[rev-vdW-DF2//r2SCAN+rVV10] amorphous Al2O3 with 7.2 OH per nm², etch step *Al + *OH + HF(g) + HF(g) → *Al-F + HF(g) + H2O(g) (HF turning OH into H2O, with a second HF as the proton's relay), 1.11 nm² cell (remark: not checked against measurements; one patch of a glass that a learned potential made; the surface is metastable, as it has a lower form): transition-state energy relative to the separated reactants = -1.15 eV, reverse activation barrier relative to the adsorbed products = 0.43 eV, highest overall barrier between any state and a later state, with the desorption step counted = 0.96 eV
[PBEsol on HSE06 geometries] low quartz (SiO2), complex formed by an As dopant on a Si site and a P dopant on a Si site, charge +1, spin 1/2, about C1 symmetry, nucleus: O with 1 Si at 1.64 Å and 1 As at 1.72 Å, 1.72 Å from the atom with the most spin (remark: this charge is never the stable one): isotropic hyperfine parameter a for ¹⁷O = -71.0 MHz, anisotropic part b of the ¹⁷O hyperfine interaction (A∥ = a_iso + 2b) = -7.61 MHz, ¹⁷O quadrupole coupling constant = -7.83 MHz, N↑ − N↓ in the atom's Voronoi cell = 0.046 electrons
[RPBE ΔSCF on r2SCAN+rVV10 geometries] clean C54-TiSi2(001) slab, Cl atom (bonded to Ta, and to Ti of the surface; one of 4 alike) of intact adsorbed TaCl5, coverage = 0.64/nm2 (remark: not checked against measurements; the thin slab distorts; the surface is metastable, as it has a lower form; at best metastable, as a reacted form is lower): chemical shift ΔEb of the Cl 2p3/2 photoelectron line against TaCl5 vapour (Cl on Ta, 2.32 Å from its non-hydrogen neighbour) once the substrate's work function before adsorption is added = -3.16 eV
[PBE0-D3(BJ)/SMD//B3LYP-D4] Si-Ge bond-breaking step in wet etching of SiGe (modeled by the Si(GeH3)2(OH)-GeH3 cluster) by liquid water, microsolvated by 3 additional waters, in pure water, associative channel (remark: this method missed its lab check): ΔG(separated reactants → reactant complex) at 25 °C = 7.3 kJ mol⁻¹, G(first intermediate, adduct) − G(separated reactants) at 25 °C = 78.7 kJ mol⁻¹, relative Gibbs energy of TS2 (hydrogen transfer, 25 °C, separated reactants as zero) = 89.6 kJ mol⁻¹, Gibbs free energy of the second intermediate (adduct) relative to the separated reactants at 25 °C = 88.9 kJ mol⁻¹, G_rel of the 3rd TS (Si–Ge bond scission with H transfer, T = 25 °C, zero at isolated reactants) = 89.1 kJ mol⁻¹, G(Int3) − G(separated reactants) at 25 °C (Int3: bond cleaved, new group on the centre) = 69.9 kJ mol⁻¹
[scalar-relativistic r2SCAN] an isolated pair of neutral Sc and Pb atoms, lowest electronic state found, positive if the Pb end is positive: dipole at 2.2 Å internuclear separation = -3.87 D, dipole at 2.4 Å internuclear separation = -2.72 D, dipole at 2.6 Å internuclear separation = -2.91 D
[r2SCAN+rVV10] H2O adsorbed on bare Ni(100), coverage 1.04 per nm², intact: surface deformation energy = 0.09 eV, adsorbate preparation energy = 0.03 eV, interaction energy between the deformed adsorbate and the deformed surface = -0.90 eV, ΔEc,nl on adsorption (nonlocal dispersion term) = -0.16 eV, change in zero-point vibrational energy on adsorption = 0.08 eV, highest adsorbate harmonic frequency = 3759 cm-1
[ωB97M-V//ωB97X-D3(BJ)] the gas-phase dissociation HfCl(OH)3⁺ → Hf(OH)3⁺ + Cl (remark: not checked against measurements): dissociation energy at 0 K = 1.17 eV
[RPBE on r2SCAN geometries] TiN (#225), W interstitial (remark: not checked against measurements): impurity formation energy of W with μ_W = E_bulk(W) = 10.87 eV
[DFT-HSE06] 4H-SiC, Se dopant on a C site, energetically preferred configuration in each charge state (remark: not checked against measurements): charge-state +1 relaxation volume, Fermi level pinned to the valence band edge = 13.8 Å3, relaxation volume (charge state +1, electron reservoir at the CBM) = 14.2 Å3, change in formation energy per unit tensile biaxial strain in the (001) plane for charge state +1 with the Fermi level at the valence band maximum = -405 meV/%, strain derivative of the defect formation energy for uniaxial stress along [100] (tensile strain positive), charge state +1, EF at the VBM, minimum over defect orientations = -165 meV/%, strain coefficient of the formation energy (tension positive) for uniaxial loading along [100] with free lateral relaxation, most positive over orientations, charge +1, Fermi level at EV = -151 meV/%
[rev-vdW-DF2//r2SCAN+rVV10] HI adsorbed on hydroxylated monoclinic HfO2(-111), with 2.3 terminal OH and 2.3 bridging OH per nm², coverage 0.76 per nm², intact (remark: not checked against measurements; at best metastable, as a reacted form is lower in r2SCAN+rVV10): energy of adsorption, negative when adsorption is favorable = -0.46 eV
[rev-vdW-DF2//r2SCAN+rVV10] B2H6 on β-Si3N4(0001) with 6.0 F and 6.0 NH per nm², adsorbed as the whole molecule, 0.67 per square nanometre (remark: not checked against measurements): energy of adsorption, negative when adsorption is favorable = -0.25 eV
[rev-vdW-DF2] IrF5* + AlH3F* → IrHF5* + AlH2F* on Ir(111) (remark: this method puts whole depositions too far uphill; a bond is so stretched that an adsorbate may be little more than its pieces): ΔE_rxn (species adsorbed separately) = 0.65 eV
[ωB97X-D3(BJ)] gaseous Ta(O)Me, name: methyloxotantalum: energy of zero-point vibrations = 1.004 eV, lowest harmonic vibrational wavenumber = 110 cm-1, highest harmonic frequency = 3173 cm-1
[DFT-r2SCAN] a-InGaZnO (In:Ga:Zn = 3:1:2), Zn atom (bonded to 4 O; 2.61 Å from the defect) at an O vacancy holding two H (charge +2; as one H on metal and a hydroxyl; the missing O was bonded to 2 In and 1 Ga; nearest metals Ga at 1.8 Å, In at 2.2 Å, In at 2.4 Å, Ga at 3.4 Å and Zn at 3.5 Å) (remark: such values missed their lab check; a learned potential made the glass): C_Q (e²qQ/h) of ⁶⁷Zn = 20.4 MHz, electric-field-gradient (EFG) asymmetry η = 0.79
[ωB97X-D3(BJ)] gaseous HfCl4(py)⁻, doublet, anion of: tetrachloro(pyridine)hafnium: Hirshfeld charge on Hf = 0.58 e, least positive Hirshfeld partial charge among the chlorine atoms = -0.31 e, most positive chlorine Hirshfeld atomic charge = -0.29 e, Hirshfeld charge on the pyridine ligand = -0.37 e, Hirshfeld spin population on the Hf atom = 0.09, lowest Hirshfeld spin population on a single Cl atom = 0.00
[scalar-relativistic LDA] isolated Ne⁰–Mg⁰ atom pair, ΔE = E_pair − ΣE_atom, lowest electronic state identified (remark: not checked against measurements): two-body interaction energy at 0.1 Å separation = 9072.2 eV, two-body interaction energy at 0.125 Å separation = 6369.2 eV, two-body interaction energy at 0.15 Å separation = 4709.7 eV, two-body interaction energy at 0.2 Å separation = 2842.9 eV, two-body interaction energy at 0.25 Å separation = 1833.3 eV, two-body interaction energy at 0.3 Å separation = 1220.2 eV